Calculated properties

Q: What does PBEsol give for ordered SnS$_{1.25}$Se$_{0.75}$ (space group No. 8) (under biaxial strain of -1% in the (001) plane)?
A: The longest Sn–neighbour distance in the first coordination sphere is 2.700 Å and the strain component in the direction normal to (001) is 0.442 %.

Q: What does r2SCAN give for ordered Sn$_{0.125}$Si$_{0.375}$Ge$_{0.5}$ (space group No. 25) (under biaxial strain of -1.5% in the (001) plane)?
A: The longest Sn–neighbour distance in the first coordination sphere is 2.598 Å and the strain component in the direction normal to (001) is 1.102 %.

Q: What does PBE give for ordered Sn$_{0.5}$Si$_{0.5}$O$_{2}$ (space group No. 5) (+1% uniaxial strain parallel to [010])?
A: The longest Sn–neighbour distance in the first coordination sphere is 1.979 Å and the mean strain normal to the load axis is -0.179 %.

Q: What does PBE give for Ba2TiSnO6 (space group Pmm2)?
A: The longest Sn–neighbour distance in the first coordination sphere is 2.116 Å.